Task: estimate the r²SCAN result for a ruthenium atom occupying a titanium lattice site (RuTi) in tetragonal perovskite barium metatitanate (remark: the perfect host is probably unstable at 0 K).
Answer: net atomic charge of Ru from Bader analysis, defect charge state +4 2.43 e, net atomic charge of Ru from Bader analysis, defect charge state +3 2.33 e, net atomic charge of Ru from Bader analysis, defect charge state +2 2.20 e, net atomic charge of Ru from Bader analysis, defect charge state +1 2.08 e, net atomic charge of Ru from Bader analysis, defect charge state 0 1.84 e and net atomic charge of Ru from Bader analysis, defect charge state -1 1.59 e

Q: What does r²SCAN give for an extra H atom in amorphous Pd80Si20 (in one cell, at the highest saddle of the easiest endless path, with nearby atoms Pd 1.70, Pd 1.70, Pd 1.70 Å away) (remark: a learned potential made the glass)?
A: The Bader effective charge of H is -0.07 e, the rough estimate of the partial volume of hydrogen is 4.7 Å³ and the largest displacement magnitude among host atoms (on Pd) is 0.12 Å.

Q: What does r2SCAN+rVV10 give for an F atom (bonded to I, and to Cu of the surface; F-I 2.01 Å, F-surface Cu 2.27 Å; one of 2 alike) of intact adsorbed IF5 on bare (111)-oriented copper surface (1.14 nm⁻² coverage) (remark: partly dissociated, with a bond stretched by over 18%)?
A: The height above the topmost non-hydrogen atom of the adsorbate-free surface is 2.3 Å.

Q: What does transition-state theory on optB88-vdW//r2SCAN+rVV10 give for methylsilane adsorbed on Cl-covered Si0.5Ge0.5(100)-(2×1) in which both atoms of every dimer carry one Cl each (A = 1.22 nm², P = 10 Pa) (remark: not checked against measurements; one random arrangement of the alloy)?
A: The log10 θ_eq of the intact molecule at 250 °C, neglecting reactions is -8.4.

Task: estimate the GGA-PBEsol result for (0001) cleavage through a layer of substitutional Al on Co sites in hexagonal cobalt metal (Co) (space group P6_3/mmc, no. 194) (Al coverage 4.78 atoms nm⁻² or 1 per 4 primitive 1×1 cells, no net cell charge, cleavage through a 1.98 Å interlayer gap).
Answer: largest local moment μ_max for a cleavage gap opened by 0.25 Å without relaxation 1.68 μB, largest local moment μ_max for a cleavage gap opened by 0.45 Å without relaxation 1.73 μB, largest local moment μ_max for a cleavage gap opened by 0.54 Å without relaxation 1.74 μB, largest local moment μ_max for a cleavage gap opened by 0.65 Å without relaxation 1.75 μB, largest local moment μ_max for a cleavage gap opened by 0.9 Å without relaxation 1.76 μB and largest local moment μ_max for a cleavage gap opened by 1.4 Å without relaxation 1.78 μB

Task: estimate the GGA-PBEsol result for C randomly substituted for Si in orthorhombic nickel monosilicide (NiSi) (space group Pnma, no. 62) (concentration 24% on the silicon sublattice, 12.0 per 100 sites overall) (remark: many defects may have changed form on relaxing; not fully relaxed).
Answer: crystal density 6.23 g/cm^3 and ΔV/V_0 vs. the defect-free crystal with equal site count (uncertainty ≥ 0.5 percentage points) -6.6 %

Task: estimate the r2SCAN+rVV10 result for Pca2₁ Hf0.5Zr0.5O2 with 6.25% Ce on the cation sites ((111) film, 0% biaxial strain, one Hf15Zr15Ce2O64 SQS, lowest-barrier unconstrained switching path found, 32 f.u.).
Answer: cell volume per cation at the saddle point 34.03 Å³ and calculated VBM–CBM gap (at the transition state) 2.56 eV

Q: What does LC-ωPBE-D3(BJ)/SMD//B3LYP-D4 give for the aqueous cleavage of the Ge-Si bond of GeH2(SiH3)-SiH3 (a cluster model of SiGe) by two HF (3 further explicit waters, etchant at 1 mol/L, its parts already together, direct path with no adduct) (remark: this method missed its lab check; the change with temperature is unreliable; ωB97M-V's barriers for Ge and SiGe are far above those from measured etch rates)?
A: The log₁₀(k_TST/s⁻¹) per bond (80 °C, [preassociated etchant] = 1 M) is -16.3.

Q: What does scalar-relativistic CCSD(T) give for an isolated pair of neutral He and Ni atoms (lowest electronic state found, relative to the separate atoms) (remark: not checked against measurements)?
A: The interatomic potential energy U(r) at r = 0.05 Å is 11066.2 eV, the interatomic potential energy U(r) at r = 0.07 Å is 6963.5 eV, the interatomic potential energy U(r) at r = 0.1 Å is 4096.4 eV, the interatomic potential energy U(r) at r = 0.125 Å is 2874.4 eV, the interatomic potential energy U(r) at r = 0.15 Å is 2114.5 eV and the interatomic potential energy U(r) at r = 0.2 Å is 1234.8 eV.

Q: What does HSE give for Ta on Sn's site in rutile SnO2 (space group P42/mnm) (with the pure elements as reservoirs) (remark: a hybrid suits this metal reservoir poorly; not checked against measurements)?
A: The ΔH_f (E_F = E_VBM + E_g/2) is -5.31 eV, the q minimizing the formation energy E_f(q) at E_F = E_g/2 above the VBM is 1 e and the defect formation energy ΔH_D,q (q = +1, E_F = E_V) is -6.75 eV.

Task: estimate the ωB97M-V/SMD//B3LYP-D4 result for the aqueous cleavage of the Si-O bond of Si(CH3)2-O in the ring Si(CH3)2O(SiH2O)2 (a cluster model of a low-k organosilicate) by F⁻ (1 M etchant, 3 more waters treated explicitly, associative channel) (remark: this method missed its lab check).
Answer: activation free energy at 25 °C (largest rise from the reactants or any earlier minimum) 64.2 kJ mol⁻¹, log10 of the Eyring rate constant per bond (s⁻¹) at 25 °C and 1 M etchant 1.5 and dilute-limit log k at 25 °C (k = second-order Eyring rate constant per bond in M⁻¹ s⁻¹) 1.5

Task: estimate the r2SCAN on r2SCAN+rVV10 geometries result for a freestanding (101)-oriented ZrO2 thin film 8 cation layers thick, cut from the ferroelectric orthorhombic Pca2_1 phase (P ∥ c, 2 H2O(ads) per face and 1 H⁺ transferred (+ face → − face) per 37 Å² cell) (remark: not checked against measurements; sensitive to the arrangement of H).
Answer: vacuum level step across the film (positive-polarization side minus negative-polarization side) 1.01 eV

Q: What does PBE0-D3(BJ) give for the gas-phase reaction AlCl2(OPh) → AlCl2 + OPh?
A: The d(Al-O) to the leaving ligand in the reactant is 1.668 Å, the overall Wiberg-Mayer bond order between the leaving ligand and the rest of the complex is 0.76, the inverse compliance constant of the breaking bond is 422 N/m, the q_Bader(leaving ligand) in the reactant is -0.84 e and the D_e to unrelaxed fragments is 415 kJ mol⁻¹.

Q: What does HSE give for a bromine atom occupying an oxygen lattice site (BrO) in monoclinic hafnium(IV) oxide (space group P2_1/c, no. 14) (on O bonded to 3 Hf at 2.08 Å on average, magnetization 1 μB per cell at charge 0 and 0 μB per cell at charge -1)?
A: The (0/−) thermodynamic transition level above the valence band edge is 5.50 eV and the (0/−) thermodynamic transition level below the conduction band edge is 0.22 eV.

Q: What does ωB97M-V//ωB97X-D3(BJ) give for the gas-phase dissociative electron attachment e⁻ + Ru(EtCp)Et → RuEt⁻ + EtCp (remark: not checked against measurements; spin-contaminated)?
A: The thermochemical threshold at 0 K is 3.57 eV.

Task: estimate the ωB97M-V//ωB97X-D3(BJ) result for the gas-phase dissociation InH(OtBu)⁻ → InH⁻ + OtBu (remark: not checked against measurements).
Answer: ΔE_diss(0 K) 3.50 eV

Task: estimate the r2SCAN on r2SCAN+rVV10 geometries result for a 180° domain wall on the (010) plane of Pca2_1 Hf0.944Si0.056O2 (tetragonal mode unchanged in sign across the wall, no offset between polar layers, one random occupation of a 216-site cell) (remark: not checked against measurements; the walls aren't all flat; a lower form on the path isn't counted).
Answer: domain wall formation energy per unit area 120 mJ/m² and mean barrier for the wall to move one step, held flat (with oxygen staying in its cation tetrahedron) 58 mJ/m²

Task: estimate the r2SCAN+rVV10 result for polar orthorhombic (Pca21) ZrO2 with Ba on 3.12% of the cation sites and compensating vacancies on 1.56% of the O sites (clamped to the polar phase's (111) plane at +2% biaxial strain, in its own lowest orientation, one quasi-random Zr31BaO63 cell) (remark: not checked against measurements).
Answer: energy above the polar Pca2_1 film 0.0 meV per formula unit

Q: What does HSE06 + one-dimensional multiphonon theory give for an iridium atom occupying a gallium lattice site (IrGa) in monoclinic indium gallium zinc oxide (InGaZnO4) (space group P2/m, no. 10) (cation-ordered structure, total magnetic moment 1 μB for q = +3 and 0 μB for q = +2) (remark: the repulsion is overstated; depends on where the coupling is taken; such values missed their lab check badly, and real capture can be far faster)?
A: The hole capture cross-section σ_p at 300 K via direct multiphonon emission, defect charge q = +2 before capture is 1.6e-24 cm², the hole capture cross-section σ_p at 450 K via direct multiphonon emission, defect charge q = +2 before capture is 5e-23 cm² and the direct multiphonon rate coefficient for hole capture at T = 300 K into the defect with initial charge q = +2 is 1.3e-17 cm³/s.

Q: What does PBEsol on r2SCAN+rVV10 geometries give for a NaCl-type MgO–BeO superlattice with (001) orientation (2 and 1 cation planes in turn, stress-free, space group Cc, pseudocubic axes a ≤ b) (remark: not checked against measurements; the rock-salt cell is probably only metastable; functionals give different forms of the rock-salt cell; functionals give different space groups)?
A: The mean Z*_aa(O) is -1.88 e, the mean oxygen dynamical effective charge along the b axis is -1.95 e and the ⟨Z*_cc⟩ of O is -1.95 e.

Q: What does HSE06 on r2SCAN geometries give for an O atom (bonded to 4 In at 2.12 to 2.37 Å) in amorphous mixed oxide of indium, gallium and zinc in the atomic proportions 4:2:3 (defect-free quenched configuration #1) (remark: such values missed their lab check; a learned potential made the glass)?
A: The electric quadrupole coupling constant C_Q of the O-17 nucleus is -2.01 MHz.

Q: What does optB88-vdW//rev-vdW-DF2 give for the ligand dissociation step Al(N(CH3)2)Cl_ads → AlCl_ads + N(CH3)2_ads on the Al-terminated RuAl(100) slab (remark: this method puts whole depositions too far uphill)?
A: The reaction energy with each species adsorbed separately is 0.72 eV.

Task: estimate the ωB97M-V//ωB97X-D3(BJ) result for the gas-phase dissociation AlH2(vinyl)⁻ → AlH2⁻ + C2H3 (remark: not checked against measurements).
Answer: ΔE_diss(0 K) 3.06 eV

Q: What does a collision-limit estimate on CCSD(T)//PBE0-D3(BJ) give for the gas-phase reaction ZrCl3(NEtMe) → ZrCl3 + NEtMe (remark: not checked against measurements)?
A: The log10(k∞,max/s⁻¹) at 200 °C is -23.2, the log10(k∞,max/s⁻¹) at 300 °C is -15.8 and the log10(k∞,max/s⁻¹) at 400 °C is -10.6.

Q: What does LAK on r2SCAN geometries give for a Ga atom (bonded to 4 O at 1.82 to 1.96 Å) in amorphous InGaO_x (In/Ga = 1/1) (defect-free quenched configuration #1) (remark: such values missed their lab check; a learned potential made the glass)?
A: The C_Q (e²qQ/h) of ⁷¹Ga is 24.4 MHz.

Q: What does RPBE ΔSCF on r2SCAN+rVV10 geometries give for an F atom (in C4F5; bonded to C; F-C 1.36 Å; one of 4 alike) of reacted octafluorocyclobutane (split into F (on Ti), C4F5 (on Ti) and 2 × F (on Si and Ti)) on clean C54-TiSi2(001) (0.64 nm⁻² coverage) (remark: not checked against measurements; the thin slab distorts; the surface is metastable, as it has a lower form; other products may be lower)?
A: The F 1s CLS vs. C-bonded F in gas-phase C4F8 (WF of the adsorbate-free surface added) is -4.26 eV.

Q: What does r2SCAN on rescaled PBEsol geometries give for an unsupported nanowire of diameter 0.84 nm with its axis along [111], made of cubic cobalt monoaluminide (CoAl) (space group Pm-3m, no. 221) (24-atom Al12Co12 repeat unit, axial transport at 300 K) (remark: not checked against measurements)?
A: The ballistic conductance is 3.50 G₀, the ballistic conductance per unit area is 0.492 ×10¹⁵ S/m², the per-area ballistic conductance ratio (G/A)/(G/A)_bulk is 1.30, the conductivity ratio σ/σ_bulk assuming equal, constant relaxation times is 0.785 and the percentage of ballistic conductance carried by majority-spin electrons is 57 %.

Task: estimate the CCSD(T)//ωB97X-D3(BJ) result for the gas-phase ion-pair formation e⁻ + NHSiMe3 → SiMe3⁺ + NH⁻ + e⁻ (parent molecule: trimethylsilylaminyl radical) (remark: not checked against measurements).
Answer: thermochemical threshold at 0 K 9.84 eV

Q: What does r2SCAN ΔSCF on r2SCAN+rVV10 geometries give for an O atom (bonded to H and S) of intact adsorbed MeSO3H on bare (0001)-oriented ruthenium surface (0.99 nm⁻² coverage) (remark: its lab check passed, but had no case like this; at best metastable, as a reacted form is lower)?
A: The O 1s core-level binding energy (CLBE, Fermi-level reference, aligned to one measured peak) is 533.63 eV.

Task: estimate the r²SCAN result for an adsorbed Si atom on Si/Ta-terminated Ta2Si(110) (CuAl2 structure) (most stable termination, unreconstructed) (remark: not checked against measurements; this ideal face wouldn't be stable in equilibrium).
Answer: effective formation energy at 300 °C relative to the stoichiometric bulk crystal 0.14 eV

Q: What does r²SCAN give for an O atom (bonded to 2 In, 1 Ga and 1 Zn; 3.56 Å from the defect) at an O vacancy (charge 0; the missing O was bonded to 2 In and 1 Zn; nearest metals In at 1.3 Å, In at 2.2 Å, Zn at 2.8 Å, Ga at 3.2 Å and In at 3.5 Å) in amorphous mixed oxide of indium, gallium and zinc in the atomic proportions 3:1:1 (remark: such values missed their lab check; a learned potential made the glass; includes a lasting rearrangement of the glass)?
A: The electric quadrupole coupling constant C_Q of the O-17 nucleus is -4.13 MHz and the quadrupolar asymmetry parameter η_Q is 0.47.

Task: estimate the r2SCAN-D4//ωB97X-D3(BJ) result for the gas-phase dissociative ionization e⁻ + GeCl3(NMe2) → GeCl2(NMe2)⁺ + Cl + 2 e⁻ (remark: not checked against measurements).
Answer: thermochemical threshold at 0 K 11.12 eV